Computed values

crystal; symmetry; theory; net spin moment [Bohr magnetons per atom]
tetragonal TiBe2Si2; #123; DFT-r2SCAN; 0.00